DFT results

HSE06 on r²SCAN+rVV10 geometries gives wurtzite AlN with In on 12.5% of the cation sites and Y on 12.5% of the cation sites (stress-free, one quasi-random Al36In6Y6N48 cell, uniform polarization reversal through the layered hexagonal structure) (remark: not checked against measurements) an activation barrier for ferroelectric switching of 252.5 meV per formula unit.